{"compound": "Ni2Rh2AsP", "space_group": "P4mm", "method": "r2SCAN", "average interband ε₂ between 800 and 2500 nm": 23}
{"compound": "RhAgF4", "space_group": "Cmmm", "method": "r2SCAN", "D_calc [g/cm3]": 5.39}